Calculated properties

compound  functional  position of the ²E level [eV]  Stokes shift of the ⁴T_2 band [eV]  optical emission energy [eV]
Cs2NaInCl6:Mo³⁺  Ours   and PySCF (periodic CASCI)  1.184  0.617  1.184